DFT results

bare GaAs(110) facet, reaction N2H4 → NHNH2* + H* (dissociative adsorption), slab model with a 1.35 nm² lateral cell
functional: r²SCAN+rVV10
H-As distance at the transition state (a bond that the reaction forms): 1.64 Å
N-Ga distance at the transition state (a bond that the reaction forms): 2.06 Å
H-N distance at the transition state (a bond that the reaction breaks): 1.63 Å
lower bound on the transition state's imaginary frequency: 999 cm-1